Calculated properties

r2SCAN+rVV10 predicts that HfTe₃ in Cmcm, No. 63 has an interband ε2 (0.5 eV) of 12, an interband ε2 (0.75 eV) of 16, an interband ε2 (1 eV) of 15, an interband ε2 (1.25 eV) of 12, an interband ε2 (1.5 eV) of 14 and an interband ε2 (2 eV) of 7.2. r2SCAN meta-GGA gives SrNi₂Ga₉ in P6/mmm, No. 191 a permittivity at 633 nm (ε1) of -16 and a permittivity at 633 nm (ε2) of 35. r2SCAN+SOC gives ordered Rb₂AuAs₀.₅P₀.₅ in Amm2, No. 38 a valence spin splitting of 0.00 meV and a conduction spin splitting of 0.00 meV. r2SCAN meta-GGA predicts that Ca₂Pt₄ZnGe₃ in P-4m2, No. 115 has a mean Bader charge (Ca) of 1.46 e, a mean Bader charge (Pt) of -1.08 e, a mean Bader charge (Zn) of 0.44 e and a mean Bader charge (Ge) of 0.32 e.